First-principles data

r2SCAN+rVV10 shifted to the HSE06 gap predicts that B₁₂FeH₁₂ in #2 has a long-wavelength index of refraction of 1.80, an ion-clamped dielectric constant of 3.25, a n at 589 nm of 1.83, a birefringence in the long-wavelength limit of 0.181, a birefringence at 589 nm of 0.203 and an Abbe coefficient of 40.
r2SCAN shifted to the HSE06 gap predicts that Ca₂GaMnS₅ in #36 has a long-wavelength index of refraction of 2.61, an ion-clamped dielectric constant of 6.82, a n at 589 nm of 2.12, a birefringence in the long-wavelength limit of 0.427, a birefringence at 589 nm of 0.611 and a direct optical absorption onset E_onset at 1 μm⁻¹ of 1.42 eV.
r2SCAN+rVV10 shifted to the HSE06 gap gives Br₉CsRb₂Sb₂ in #164 a long-wavelength index of refraction of 2.18, an ion-clamped dielectric constant of 4.76, a n at 589 nm of 2.45, a birefringence in the long-wavelength limit of 0.015, a birefringence at 589 nm of 0.035 and a direct optical absorption onset E_onset at 1 μm⁻¹ of 2.37 eV.
r2SCAN+rVV10 shifted to the HSE06 gap predicts that CsInK₂P₂ in #72 has a long-wavelength index of refraction of 2.52, an ion-clamped dielectric constant of 6.33, a n at 589 nm of 2.92, a birefringence in the long-wavelength limit of 0.136, a birefringence at 589 nm of 0.183 and a direct optical absorption onset E_onset at 1 μm⁻¹ of 1.53 eV.